Calculated properties

r2SCAN+rVV10 gives Re on Bi's site in BiSbTe3 (P2/m) (an ordered alloy) a minimum Re–Te interatomic distance in charge state +1 of 2.74 Å, an off-centre displacement of the Re atom at charge +1 of 0.26 Å, a minimum Re–Te interatomic distance in charge state 0 of 2.69 Å, an off-centre displacement of the Re atom at charge 0 of 0.23 Å, a minimum Re–Te interatomic distance in charge state -1 of 2.68 Å and an off-centre displacement of the Re atom at charge -1 of 0.19 Å.
PBEsol on HSE06 geometries predicts that the Mg_Zn–W_In pair in InGaZnO₄ (IGZO) (No. 10) (Ga and Zn ordered in rows, charge +2, spin 1/2, on the In site with 6 O at a mean 2.19 Å, about C1 symmetry, nucleus: In with 6 O at 2.13 to 2.31 Å, 3.33 Å from the atom with the most spin) (remark: sensitive to the k-mesh; the isotropic part lacks core polarization) has an A_iso(¹¹⁵In) of 157 MHz and an axial component of the ¹¹⁵In hyperfine tensor, (A∥ − a_iso)/2 of 1.17 MHz.
r2SCAN+rVV10 predicts that an adsorbed W monomer on a pseudomorphic Cu double layer on Ir(111) (remark: not checked against measurements; the adatom is metastable, as it's lower once it enters or rearranges the surface; it may sink or react before it hops; it's partly embedded in the top layer; functionals disagree on its spin; the added element's arrangement is assumed) has a lowest-barrier direction's hop activation energy of 0.448 eV.
ωB97M-V//r2SCAN+rVV10 predicts that Pt(MeCp)Me3 adsorbed on Si(111), with one Cl on each top Si atom (non-dissociative adsorption, θ = 0.87 nm⁻²) (remark: not checked against measurements) has an E_ads (negative for stable adsorption) of -0.56 eV.
HSE predicts that the S_O–Oᵢ pair in α-quartz silica (charge +1, spin 1/2, about C1 symmetry, nucleus: O with 2 Si at 1.61 to 1.62 Å, 3.2 Å from the atom with the most spin) has a principal component of A(¹⁷O) with the smallest absolute value of -5.26 MHz, a ¹⁷O principal hyperfine coupling constant (middle by magnitude) of -5.28 MHz, an oxygen-17 hyperfine interaction tensor eigenvalue farthest from zero of -11.4 MHz and an A_iso^core(¹⁷O) of 1.37 MHz.
PBEsol ΔSCF on r2SCAN+rVV10 geometries predicts that an O atom (bonded to C, and to Mo of the surface; one of 2 alike) of intact adsorbed dicobalt hexacarbonyl tert-butylacetylene on bare (110)-oriented molybdenum surface (adsorbate coverage of 0.65 per nm²) (remark: not checked against measurements; partly dissociated, with a bond stretched by over 18%) has a ΔEB(O 1s) + Φ(adsorbate-free surface), relative to gaseous Co2(CO)6(HC≡CtBu), O bonded to C of -3.92 eV.
ωB97M-V/SMD//B3LYP-D4 gives H₃O⁺-assisted acid hydrolysis of the Ge-Ge σ bond in Ge(OH)₃-GeH₃ in water (cluster model of germanium) (1 M etchant, 3 more waters treated explicitly, associative channel) (remark: this method missed its lab check; probably too high, as the hydronium must stay beside the bond; ωB97M-V's barriers for Ge and SiGe are far above those from measured etch rates) an electronic part (gas phase) of the Gibbs activation barrier at 25 °C of 220.9 kJ/mol, a continuum solvation contribution to ΔG‡ at 25 °C of -85.0 kJ/mol, a contribution of the zero-point energy change to the free energy of activation at 25 °C of 9.5 kJ/mol, a ΔH_therm contribution to ΔG‡(25 °C) of -9.1 kJ/mol and an entropic component of the activation free energy (−TΔS, 25 °C) of 71.8 kJ/mol.
binary-encounter-Bethe (BEB) theory on G0W0 levels//ωB97X-D3(BJ) gives gaseous IrF(CO)2 (name: dicarbonylfluoroiridium) (remark: not checked against measurements) a Maxwellian EII rate coefficient at kT_e = 2 eV of 2.7e-16 m³/s, a Maxwellian EII rate coefficient at kT_e = 3 eV of 2.2e-15 m³/s, a Maxwellian EII rate coefficient at kT_e = 5 eV of 1.4e-14 m³/s and a Maxwellian EII rate coefficient at kT_e = 10 eV of 7.8e-14 m³/s.
LAK on r2SCAN geometries predicts that an O atom (bonded to 3 In and 1 Zn at 2.12 to 2.15 Å) in amorphous multicomponent oxide with In, Ga and Zn cations in a mole ratio of 4:1:1 (quenched, defect-free, sample ID 5) (remark: such values missed their lab check; a learned potential made the glass) has a nuclear quadrupole coupling constant C_Q of ¹⁷O of 2.25 MHz.
r2SCAN on r2SCAN+rVV10 geometries gives the reaction Si-H + HBr → Si-Br + H2 of one molecule with one Si-H bond in hydrogenated amorphous silicon (a-Si:H) containing 10% hydrogen (H₁₂Si₁₀₈ supercell) (at a 1.5 Å bond chosen as representative, where the Si under attack has one H neighbor at 1.50 Å and three Si at 2.38, 2.39 and 2.41 Å, and the leaving H is bound to 1 Si) (remark: the same calculation in r2SCAN+rVV10 missed its lab check on reaction energies; a learned potential made the glass; some cells of the glass have a lower form) an overall reaction energy from the separated molecule and glass to the reacted glass and gaseous by-product (negative if exothermic) of 0.21 eV.
LAK with a full core hole on r2SCAN geometries gives an O atom (neighbours In at 2.00 Å (which has 4 O), In at 2.03 Å (5 O), In at 2.19 Å (5 O); 3.04 Å from the defect) at an O vacancy (charge +2; the missing O was bonded to 1 In and 2 Zn; nearest metals In at 2.4 Å, Zn at 2.4 Å, Zn at 2.7 Å, In at 3.6 Å and In at 3.7 Å) in amorphous indium-zinc oxide (5:1 In:Zn) (broadening width 1 eV, energies corrected to reproduce the experimental peak in ZnO) (remark: such values missed their lab check; a learned potential made the glass) an O K-edge XANES onset energy at σ = 0.25 Mb of 530.29 eV, an absorption-weighted mean photon energy ⟨E⟩ at the O K edge from 528 to 548 eV of 538.25 eV, a X-ray absorption peak energy Ep (O K edge, 1st of 3 peaks) of 534.0 eV, an O K-edge absorption peak energy (2nd of 3 peaks) of 540.5 eV and an energy position of peak 3 of 3 in the O K-edge absorption spectrum of 545.5 eV.
HSE gives the Hf_Al–V_Al pair in θ-alumina (No. 12) (charge 0, spin 1, on the Al site with 4 O at a mean 1.77 Å and the Al site with 4 O at a mean 1.77 Å, about Cs symmetry, nucleus: Al with 4 O at 1.75 to 1.79 Å, 3.19 Å from the atom with the most spin, mean of 2 alike) (remark: the ground state is unsure; the isotropic part lacks core polarization) a ²⁷Al isotropic hyperfine coupling constant of -1.76 MHz and a ²⁷Al anisotropic hyperfine constant b (A∥ = a + 2b) of 0.31 MHz.
ωB97M(2) with measured sublimation enthalpies and rev-vdW-DF2's formation energy of the solid gives the reaction NbH3Cp2(g) + 13/3 SiH2I2(g) → NbSi2(s) + cyclo[CH(SiH3)CHCHCHCH](g) + 5/3 CH3CCH(g) + 4/3 SiI2(g) + 1/2 H2(g) + 6 HI(g) (remark: the same calculation in ωB97M-V missed its lab check) a reaction enthalpy at 298 K of 6.87 eV.
LAK on r2SCAN geometries predicts that an O atom (bonded to 1 Ga and 3 Zn; 3.78 Å from the defect) at interstitial H (charge -1; as a hydroxyl; nearest metals Zn at 2.5 Å, Zn at 2.5 Å, Zn at 2.7 Å, Ga at 2.8 Å and In at 3.1 Å) in amorphous In-Ga-Zn oxide (In:Ga:Zn = 1:1:2) (remark: such values missed their lab check; a learned potential made the glass; it may ionize in a larger cell; metals trap two of the electrons, and in HSE06 such forms are almost never as stable as charge +1; includes a lasting rearrangement of the glass) has a nuclear quadrupole coupling constant C_Q of ¹⁷O of -3.18 MHz.
r²SCAN gives Ca on Al's site next to Si on Al's site in wurtzite AlN (P63mc) (charge 0, C1 symmetry, local vibrational mode: the only one, mainly a stretch of N-Si) (remark: may lie within the host's longitudinal optical band) a mode kinetic energy fraction on N at 1.71 Å from the defect's Si of 0.62 and a fraction of the mode's kinetic energy localized on the defect's Si atom of 0.18.
harmonic transition-state theory on r2SCAN+rVV10//rev-vdW-DF2 gives splitting of chemisorbed AlH₂Cl into adsorbed AlHCl and a hydrogen adatom on Al-terminated NiAl(100) (remark: the same calculation in rev-vdW-DF2 missed its lab check on barriers) a log10 of the forward rate constant in s⁻¹ at 200 °C of 8.4, a log10 of the forward rate constant in s⁻¹ at 300 °C of 9.3, a log10 of the forward rate constant in s⁻¹ at 400 °C of 9.9, a log10 of the backward rate constant in site⁻¹ s⁻¹ at 300 °C and unit coverages of 7.7 and a common logarithm of the reaction probability per molecule striking the surface from the gas at 300 °C of 0.0.
ωB97X-D3(BJ) predicts that the transition state of the gas-phase abstraction Ru(acac)2(CO)2 + CH3 → Ru(CH3C(O)CHC(CH2)O)(acac)(CO)2 + CH4 (doublet path; acac: acetylacetonate) has a r(C–H) for the bond being broken of 1.30 Å, a C–H Mayer BO (bond being broken) of 0.56, a C···H separation in the nascent bond of 1.40 Å and a C–H Mayer bond order (forming bond) of 0.49.
ωB97M-V/SMD//B3LYP-D4 gives the intermediate in the aqueous oxidation of the Si-Si bond of Si(OH)2-Si on an edge of a ten-atom cage cut from silicon and capped with H, as on a (100) face (a cluster model of silicon) by H2O2 with HF (3 further explicit waters, etchant at 1 mol/L, its parts already together, multistep oxidation; at this point: adduct) a WBI of the Si–Si bond to the leaving group of 0.85, an intrinsic atomic orbital (IAO) charge on the Si center of 1.13 e and an intrinsic atomic orbital (IAO) charge of the departing silicon of -0.04 e.
optB88-vdW//rev-vdW-DF2 gives the reaction SiH3Br* → SiH2Br* + H* on Sc/Si-terminated ScSi(010) (axes c < a < b) (remark: the same calculation in rev-vdW-DF2 missed its lab check; it probably has a faster way to split; no saddle was found on the path) an energy barrier of the proposed pathway from the adsorbed reactant of 0.00 eV and a maximum energy along the proposed reaction path, relative to the gas-phase reactant of -1.74 eV.
PBEsol ΔSCF on r2SCAN+rVV10 geometries predicts that a C atom (bonded to 2 C and O) of intact adsorbed hexafluoroacetylacetone (enol) on aminated m-HfO₂(001) surface with bridging NH₂ and bridging OH coverages of 3.8 and 3.8 nm⁻², respectively (adsorbate coverage of 0.95 per nm²) (remark: its lab check passed, but had no case like this; the surface is metastable, as it has a lower form; at best metastable, as a reacted form is lower; a bond of the surface opens) has a C 1s BE (vs. E_vac of the adsorbate-free surface, one-point calibration to experiment) of 291.16 eV.
r²SCAN gives a Ga atom (bonded to 4 O; 3.83 Å from the defect) at an O vacancy holding one H (charge +1; as H on metal; the missing O was bonded to 1 In and 2 Ga; nearest metals Ga at 1.9 Å, In at 2.3 Å, Ga at 2.8 Å, In at 3.5 Å and In at 3.6 Å) in amorphous indium-gallium oxide (1:1 In:Ga) (remark: such values missed their lab check; a learned potential made the glass) a C_Q (e²qQ/h) of ⁷¹Ga of 22.4 MHz and an EFG tensor asymmetry of 0.25.
r2SCAN ΔSCF predicts that a Ga atom (with a share of the trapped electrons; neighbours O at 1.85, 1.90 and 2.00 Å; nearest metal In at 2.61 Å; 2.61 Å from the defect) at interstitial H (charge -1; as a hydroxyl; nearest metals Ga at 2.3 Å, Ga at 2.4 Å, Ga at 2.6 Å, Ga at 2.7 Å and Ga at 2.8 Å) in amorphous multicomponent oxide with In, Ga and Zn cations in a mole ratio of 1:4:1 (remark: not checked against measurements; a learned potential made the glass; metals trap two of the electrons, and in HSE06 such forms are almost never as stable as charge +1; includes a lasting rearrangement of the glass; without the cell's charged background, about 0.2 eV higher per unit of positive charge) has a ΔEB(Ga 2p) with respect to the pristine-film Ga average of -0.44 eV.
optB86b-vdW on r2SCAN geometries gives dissolved Sn in HfN (hafnium nitride) (No. 225) (Δμi ≤ 0 and vacancy E_f ≥ 0 as the only bounds on the rich limits, no limits from other compounds) (remark: the same calculation in r2SCAN missed its lab check) a Q (V_Hf mechanism, equilibrium, Hf-rich, from the most stable site) of 5.45 eV, an activation energy for N-vacancy-mediated diffusion at equilibrium under Hf-rich conditions, referenced to the most stable site of 4.01 eV, an activation energy for Hf-vacancy-mediated diffusion at equilibrium under N-rich conditions, referenced to the most stable site of 3.79 eV and a Q (V_N mechanism, equilibrium, N-rich, from the most stable site) of 8.99 eV.
r²SCAN predicts that cubic SrTiO3 (Pm-3m) with Zr on 3.7% of the Ti sites (6.2×10²⁰ cm⁻³) (periodic array of neutral dopants, at the undoped r2SCAN lattice, no spin-orbit coupling) (remark: not checked against measurements; forms that distort the whole host were lower) has an impurity scattering potential for electrons (rms matrix element times cell volume) at q = 0.54 Å⁻¹ and 0.04 eV from the conduction band edge of 43 eV Å³.
HSE06 ΔSCF on r2SCAN+rVV10 geometries gives an F atom (in F6W; bonded to W, and to Zn of the surface; one of 3 alike) of reacted WF6 (split into F5W (on O and Zn) and F (on Zn)) on fluorinated wurtzite ZnO(10-10), with 11.9 F per nm² (coverage 0.75 per nm²) (remark: its lab check passed, but had no case like this; the surface is metastable, as it has a lower form; other products may be lower) a F 1s BE (vs. E_vac of the adsorbate-free surface, one-point calibration to experiment) of 692.22 eV.
r²SCAN predicts that the Be_Si–Fᵢ pair in 4H-silicon carbide (4H polytype, charge 0, Cs symmetry, local vibrational mode: the only one) (remark: may lie within the host's longitudinal optical band) has a fraction of the mode's kinetic energy localized on the defect's Be atom of 0.45, a fractional contribution to the mode kinetic energy from a C neighbour 1.70 Å away from the Be of the defect of 0.22, a fractional contribution to the mode kinetic energy from a C neighbour 1.71 Å away from the Be of the defect of 0.20 and a tilt of the defect Be atom's oscillation direction away from the c-axis of 90 °.
HSE06 on r2SCAN geometries predicts that a Ga atom (neighbours O at 1.83, 1.85, 1.85 and 1.88 Å; nearest metal Ga at 2.82 Å; 5.21 Å from the defect) at an O vacancy holding one H (charge 0; as H on metal; the missing O was bonded to 3 Ga; nearest metals Ga at 1.8 Å, Ga at 2.3 Å, Ga at 2.8 Å, Ga at 3.1 Å and Ga at 3.6 Å) in amorphous Ga2O3 (remark: a learned potential made the glass; this form is never the stable one in HSE06) has a spin-up minus spin-down s-electron count in the atomic PAW sphere of 0.002 electrons, an atomic p spin population (PAW sphere) of 0.001 electrons and a local d spin magnetization in the PAW sphere of 0.003 electrons.
optB88-vdW//rev-vdW-DF2 predicts that adsorbed CO₂ on the aluminum-terminated (100) surface of RuAl already bearing 11.2 CO per square nanometer (slab area 1.07 × 10⁻¹⁴ cm² per cell) (remark: the same calculation in rev-vdW-DF2 missed its lab check on clean surfaces; an adsorbed state may be short-lived) has an adsorption energy (negative values indicate binding) of -0.18 eV.
optB88-vdW predicts that SnS₂ (tin disulfide) (No. 164) (1T, uniaxial stress, tensile along [101̄0], other stress components fully relaxed) has a σ_true at 1% tensile strain of 1.04 GPa, a σ_true at 2.5% tensile strain of 2.50 GPa, a σ_true at 5% tensile strain of 4.65 GPa, a σ_true at 7.5% tensile strain of 6.42 GPa, a σ_true at 10% tensile strain of 7.78 GPa and a σ_true at 12.5% tensile strain of 8.70 GPa.
LC-ωPBE-D3(BJ)/SMD//B3LYP-D4 predicts that the aqueous cleavage of the Si-N bond of Si(OPO(OH)2)(OH)2-NHSiH3 (a cluster model of nitride in phosphoric acid) by water (helped by NH3) (1 M etchant, 3 more waters treated explicitly, associative channel) (remark: this method missed its lab check; ωB97M-V's Si-N barriers are far below those from measured etch rates) has an overall free-energy barrier ΔG‡ (25 °C, largest climb from the reactants or any earlier minimum) of 51.1 kJ/mol and a lg(k/s⁻¹) per bond from Eyring theory at 25 °C and c(etchant) = 1 mol/L of 3.8.
optB88-vdW//rev-vdW-DF2 gives the reaction SiFI3* → SiI3* + F* on Si-terminated ZrSi2(021) (axes c < a < b) (remark: not checked against measurements) a surface reaction energy ΔE, each adsorbate in its own cell of -0.98 eV.
r2SCAN + harmonic transition-state theory predicts that the nitrogen dangling bond with two N–Si back bonds near the interface between SiO₂ and Si₃N₄ (6.6 Å into the amorphous Si3N4 from interface 2, total charge 0, reaction: N-H → bare N + H on a nearby anion) (remark: one path at one site in one model; only H's modes are counted; no tunnelling; not checked against measurements) has a forward H/D kinetic isotope effect at 125 °C of 3.3 and a forward H/D kinetic isotope effect at 400 °C of 2.2.